Calculated properties

hybrid DFT (HSE06) run on SiO2 on the polar faces of 4H-SiC, C atom (bonded to 3 Si at 1.84 to 1.85 Å; 2.3 Å from the defect's centre; 3.9 Å into the 4H-SiC from the interface at the Si face (0001) of 4H-SiC) at a Si vacancy with added 2 H (charge -1; spin moment 1 μB; 3.4 Å into the 4H-SiC from the interface at the Si face (0001) of 4H-SiC) in a stack (remark: one small model of the interface) finished: C IAO charge (ground state) = -0.85 e